Simulation summary

Formula	Case	Theory	IAO partial charge of Y [e]	Mean q_IAO per H2PO4 ligand [e]	Mean net charge per inner-sphere water molecule in the intrinsic atomic orbital basis [e]	max q_IAO(H) [e]
aqueous [Y(H2PO4)2(H2O)6]⁺	square antiprismatic, singlet, ligand bound by 2 phosphoryl O, protonated at phosphoryl O ×4; ligand, in any protonation state: phosphate	ωB97M-V/SMD//B3LYP-D4 with no outer waters	1.43	-0.66	0.15	0.440